Calculated properties

InFe2Sc2 (C2/m)
functional: r²SCAN
3d-projected electron count per Sc site in the occupied bands: 2.0
occupied Sc 3d band centre relative to E_F: -1.66 eV
3d-projected electron count per Fe site in the occupied bands: 6.7
occupied Fe 3d band centre relative to E_F: -2.36 eV
5s-projected electron count per In site in the occupied bands: 1.2
occupied In 5s band centre relative to E_F: -6.21 eV

Nb3TiCa3N8 (R-3m)
functional: r²SCAN
3d-projected electron count per Ti site in the occupied bands: 2.2
occupied Ti 3d band centre relative to E_F: -4.01 eV
4d-projected electron count per Nb site in the occupied bands: 2.9
occupied Nb 4d band centre relative to E_F: -4.69 eV
2p-projected electron count per N site in the occupied bands: 4.3
occupied N 2p band centre relative to E_F: -3.82 eV

AgPd2Rh3Se8 (R3m)
functional: r²SCAN
4p-projected electron count per Se site in the occupied bands: 4.3
occupied Se 4p band centre relative to E_F: -3.69 eV

Ga2PtRh3 (P2/m)
functional: r²SCAN
4d-projected electron count per Rh site in the occupied bands: 8.3
occupied Rh 4d band centre relative to E_F: -2.54 eV
5d-projected electron count per Pt site in the occupied bands: 8.8
occupied Pt 5d band centre relative to E_F: -3.66 eV
4s-projected electron count per Ga site in the occupied bands: 1.0
occupied Ga 4s band centre relative to E_F: -7.51 eV

LiH2AsO4 (Pna2_1)
functional: r²SCAN
1s-projected electron count per H site in the occupied bands: 0.3
mean energy of the filled hydrogen 1s states measured from the valence band edge: -6.32 eV
4s-projected electron count per As site in the occupied bands: 0.5
mean energy of the filled arsenic 4s states measured from the valence band edge: -8.31 eV
4p-projected electron count per As site in the occupied bands: 1.2
mean energy of the filled arsenic 4p states measured from the valence band edge: -4.25 eV

InMgKP2 (C2/m)
functional: r²SCAN+rVV10
3p-projected electron count per K site in the occupied bands: 6.0
mean energy of the filled potassium 3p states measured from the valence band edge: -14.01 eV
5s-projected electron count per In site in the occupied bands: 1.1
mean energy of the filled indium 5s states measured from the valence band edge: -5.88 eV
5p-projected electron count per In site in the occupied bands: 1.8
3p-projected electron count per P site in the occupied bands: 4.4

KAsH2 (Pmmn)
functional: r²SCAN
1s-projected electron count per H site in the occupied bands: 1.0
mean energy of the filled hydrogen 1s states measured from the valence band edge: -6.24 eV

C21H28N2O6 (P1)
functional: r²SCAN+rVV10
2p-projected electron count per C site in the occupied bands: 2.7
mean energy of the filled carbon 2p states measured from the valence band edge: -4.93 eV
1s-projected electron count per H site in the occupied bands: 0.7
mean energy of the filled hydrogen 1s states measured from the valence band edge: -5.12 eV
2p-projected electron count per O site in the occupied bands: 4.6
mean energy of the filled oxygen 2p states measured from the valence band edge: -3.59 eV

Zr3Y2Ge4 (P2_1/c)
functional: r²SCAN
4d-projected electron count per Y site in the occupied bands: 2.1
occupied Y 4d band centre relative to E_F: -2.12 eV
4d-projected electron count per Zr site in the occupied bands: 3.1
occupied Zr 4d band centre relative to E_F: -1.82 eV
4s-projected electron count per Ge site in the occupied bands: 1.3
occupied Ge 4s band centre relative to E_F: -8.68 eV

RuNiSi2 (P2_1)
functional: r²SCAN
3d-projected electron count per Ni site in the occupied bands: 8.9
occupied Ni 3d band centre relative to E_F: -2.45 eV
4d-projected electron count per Ru site in the occupied bands: 7.6
occupied Ru 4d band centre relative to E_F: -3.29 eV
3p-projected electron count per Si site in the occupied bands: 2.7
occupied Si 3p band centre relative to E_F: -5.06 eV

Ni4Mn3Ge4 (Immm)
functional: r²SCAN
4p-projected electron count per Ge site in the occupied bands: 3.3
occupied Ge 4p band centre relative to E_F: -4.09 eV

C10H9Cl2N3Zn (P-1)
functional: r²SCAN+rVV10
3d-projected electron count per Zn site in the occupied bands: 10
mean energy of the filled zinc 3d states measured from the valence band edge: -5.38 eV
2p-projected electron count per C site in the occupied bands: 2.8
mean energy of the filled carbon 2p states measured from the valence band edge: -5.35 eV
2p-projected electron count per N site in the occupied bands: 3.7
mean energy of the filled nitrogen 2p states measured from the valence band edge: -5.52 eV

Pa2ZnAl3 (P63/mmc)
functional: r²SCAN
6d-projected electron count per Pa site in the occupied bands: 3.3
occupied Pa 6d band centre relative to E_F: -2.55 eV
5f-projected electron count per Pa site in the occupied bands: 1.7
occupied Pa 5f band centre relative to E_F: -0.83 eV
3d-projected electron count per Zn site in the occupied bands: 9.9
occupied Zn 3d band centre relative to E_F: -7.59 eV

GdB4 (P4/mbm)
functional: r²SCAN
5d-projected electron count per Gd site in the occupied bands: 1.9
occupied Gd 5d band centre relative to E_F: -4.07 eV
4f-projected electron count per Gd site in the occupied bands: 7.1
occupied Gd 4f band centre relative to E_F: -5.16 eV
2p-projected electron count per B site in the occupied bands: 2.4
occupied B 2p band centre relative to E_F: -5.19 eV

Y4PtTe2Se (P2/m)
functional: r²SCAN+rVV10
5p-projected electron count per Te site in the occupied bands: 4.6
occupied Te 5p band centre relative to E_F: -3.89 eV
4p-projected electron count per Se site in the occupied bands: 4.6
occupied Se 4p band centre relative to E_F: -4.82 eV

PbCa3H2 (Cmcm)
functional: r²SCAN
6s-projected electron count per Pb site in the occupied bands: 1.8
mean energy of the filled lead 6s states measured from the valence band edge: -7.88 eV
6p-projected electron count per Pb site in the occupied bands: 4.5
mean energy of the filled lead 6p states measured from the valence band edge: -0.97 eV
1s-projected electron count per H site in the occupied bands: 1.7
mean energy of the filled hydrogen 1s states measured from the valence band edge: -4.22 eV

Th2Tl3KTe6 (C2/m)
functional: r²SCAN+rVV10
3p-projected electron count per K site in the occupied bands: 6.0
mean energy of the filled potassium 3p states measured from the valence band edge: -13.64 eV
6s-projected electron count per Tl site in the occupied bands: 1.9
mean energy of the filled thallium 6s states measured from the valence band edge: -4.91 eV
6p-projected electron count per Tl site in the occupied bands: 1.0
6d-projected electron count per Th site in the occupied bands: 2.4

C14H12O8Zn2 (I4_1/a)
functional: r²SCAN+rVV10
3d-projected electron count per Zn site in the occupied bands: 9.9
mean energy of the filled zinc 3d states measured from the valence band edge: -4.25 eV
1s-projected electron count per H site in the occupied bands: 0.8
mean energy of the filled hydrogen 1s states measured from the valence band edge: -4.62 eV
2p-projected electron count per C site in the occupied bands: 2.6
mean energy of the filled carbon 2p states measured from the valence band edge: -4.47 eV

SnV6P (Pm-3)
functional: r²SCAN
3d-projected electron count per V site in the occupied bands: 4.1
occupied V 3d band centre relative to E_F: -1.43 eV
5s-projected electron count per Sn site in the occupied bands: 1.3
occupied Sn 5s band centre relative to E_F: -8.83 eV
5p-projected electron count per Sn site in the occupied bands: 3.2
occupied Sn 5p band centre relative to E_F: -3.48 eV

Zn6CuPd2 (P6/mmm)
functional: r²SCAN
4d-projected electron count per Pd site in the occupied bands: 9.5
occupied Pd 4d band centre relative to E_F: -3.32 eV
3d-projected electron count per Cu site in the occupied bands: 9.8
occupied Cu 3d band centre relative to E_F: -3.28 eV
3d-projected electron count per Zn site in the occupied bands: 10
occupied Zn 3d band centre relative to E_F: -7.87 eV

Co2Ba2P2N (C2/m)
functional: r²SCAN
5p-projected electron count per Ba site in the occupied bands: 6.0
occupied Ba 5p band centre relative to E_F: -13.51 eV
3d-projected electron count per Co site in the occupied bands: 7.7
occupied Co 3d band centre relative to E_F: -2.62 eV
3p-projected electron count per P site in the occupied bands: 4.2
occupied P 3p band centre relative to E_F: -3.35 eV

AuHgRb2I6 (C2/m)
functional: r²SCAN+rVV10
4p-projected electron count per Rb site in the occupied bands: 6.0
mean energy of the filled rubidium 4p states measured from the valence band edge: -11.04 eV
5d-projected electron count per Hg site in the occupied bands: 9.9
mean energy of the filled mercury 5d states measured from the valence band edge: -7.37 eV
5d-projected electron count per Au site in the occupied bands: 9.5
mean energy of the filled gold 5d states measured from the valence band edge: -4.04 eV

ScSe2I2 (P-1)
functional: r²SCAN+rVV10
3d-projected electron count per Sc site in the occupied bands: 1.7
4p-projected electron count per Se site in the occupied bands: 4.1
mean energy of the filled selenium 4p states measured from the valence band edge: -2.91 eV
5p-projected electron count per I site in the occupied bands: 5.4
mean energy of the filled iodine 5p states measured from the valence band edge: -1.64 eV

RaSiO3 (P2_12_12_1)
functional: r²SCAN
3p-projected electron count per Si site in the occupied bands: 0.9
mean energy of the filled silicon 3p states measured from the valence band edge: -3.89 eV
2p-projected electron count per O site in the occupied bands: 5.2
mean energy of the filled oxygen 2p states measured from the valence band edge: -2.01 eV

Cr3Sc2Ge4 (P2_1/c)
functional: r²SCAN
4p-projected electron count per Ge site in the occupied bands: 3.1
occupied Ge 4p band centre relative to E_F: -3.29 eV

PaO2Br (Cmcm)
functional: r²SCAN+rVV10
6d-projected electron count per Pa site in the occupied bands: 1.6
mean energy of the filled protactinium 6d states measured from the valence band edge: -3.49 eV
5f-projected electron count per Pa site in the occupied bands: 1.5
mean energy of the filled protactinium 5f states measured from the valence band edge: -2.29 eV
2p-projected electron count per O site in the occupied bands: 4.5
mean energy of the filled oxygen 2p states measured from the valence band edge: -2.88 eV

ZnZr4Sb (P4/mcc)
functional: r²SCAN
5p-projected electron count per Sb site in the occupied bands: 3.5
occupied Sb 5p band centre relative to E_F: -3.94 eV

InPb2NaCl8 (P2/m)
functional: r²SCAN+rVV10
3p-projected electron count per Cl site in the occupied bands: 5.5
mean energy of the filled chlorine 3p states measured from the valence band edge: -1.91 eV

Ag2CuLa8 (C2/m)
functional: r²SCAN
4d-projected electron count per Ag site in the occupied bands: 9.7
occupied Ag 4d band centre relative to E_F: -5.16 eV

Ni9Ti2Sb (P4/mmm)
functional: r²SCAN
3d-projected electron count per Ti site in the occupied bands: 2.9
occupied Ti 3d band centre relative to E_F: -3.00 eV
3d-projected electron count per Ni site in the occupied bands: 8.9
occupied Ni 3d band centre relative to E_F: -2.29 eV
5s-projected electron count per Sb site in the occupied bands: 1.6
occupied Sb 5s band centre relative to E_F: -11.15 eV

C12H28Br12Cu6N4Pb (R-3)
functional: r²SCAN+rVV10
6p-projected electron count per Pb site in the occupied bands: 1.1
mean energy of the filled lead 6p states measured from the valence band edge: -3.53 eV
3d-projected electron count per Cu site in the occupied bands: 9.9
mean energy of the filled copper 3d states measured from the valence band edge: -1.04 eV
2p-projected electron count per C site in the occupied bands: 2.8
mean energy of the filled carbon 2p states measured from the valence band edge: -7.16 eV

C8H12N2O6 (P2_1/c)
functional: r²SCAN+rVV10
2p-projected electron count per N site in the occupied bands: 3.6
mean energy of the filled nitrogen 2p states measured from the valence band edge: -4.98 eV